First-principles data

crystal & space group & system & theory & result \\
\hline
IrS2 & Pa-3 & - & DFT-PBEsol & lattice constant a 5.679 Å \\
SiGe & Imm2 & - & DFT-PBEsol & lattice constant a 3.929 Å; lattice constant b 6.790 Å; lattice constant c 6.801 Å \\
wadsleyite (Mg2SiO4) & Imma & Cu_Mg center (site 1 of 3), 1 in 8 & DFT-PBEsol & lattice constant a 5.682 Å; lattice constant b 11.39 Å; lattice constant c 8.394 Å; mean distance from the doped site to its 6 nearest neighbours 2.094 Å; change in volume per atom 0.436 % \\
tetragonal WSi2 & I4/mmm & Re_W center, 1 in 9 & DFT-PBEsol & lattice constant a 3.203 Å; lattice constant c 7.801 Å; mean distance from the doped site to its 10 nearest neighbours 2.611 Å; change in volume per atom -0.332 % \\